Calculated properties

Compound, Symmetry, Case, Functional, Calculated largest eigenvalue gap in the neighborhood of the Fermi level [eV], Calculated HOMO-LUMO energy gap ΔEHL [eV]
KMnSbCl6, "P312, No. 149", "neutral interstitial K, calculated in a cell of 27 atoms", r2SCAN meta-GGA, 1.851, 1.122